Task: estimate the r2SCAN+SOC result for Ir3Ru (P4/mmm, #123).
Answer: cell volume per atom 14 Å³ per atom